formula  space group  case  theory  remark  result
IK2O6Y  Fm-3m  -  r2SCAN+rVV10  -  energy of formation -2.07 eV per atom
YGa2AlN4  I-4  on the lattice of ScGa2AlN4  GAM  -  mean electronic relative permittivity 5.705; long-wavelength refractive index (mean over directions) 2.388; birefringence (extraordinary less ordinary index) 0.028
ordered Lu2Te2.5S0.5  Pm  -  DD-RSH-CAM  -  theoretical band gap 1.76 eV
Ba2O4Pt  Cmmm  -  LDA  -  theoretical band gap 0.24 eV
Ba2Zn3Sn  Pmm2  -  PET-OMat-S (machine-learned potential)  without LO-TO splitting  top optical phonon 169 cm⁻¹
Heusler FeCo2Ge  Fm-3m  +1.2% uniaxial strain along [110]  MS-PBEl  -  density of states within about 0.2 eV of the Fermi level 0.275 states/eV per atom; mean Fermi velocity 5.871 10⁵ m/s; spin polarisation near the Fermi level 16.30 %; largest spin moment on one atom 3.050 μB; energy relative to the unstrained cell 1.234 meV/atom; uniaxial stress, positive in tension 3.070 GPa
C2INO  P-1  at 2 GPa  HSE06+D3  -  volume 18.6 Å³ per atom
Rh5W3  Amm2  4.5 GPa  HSE06  -  theoretical band gap 0.00 eV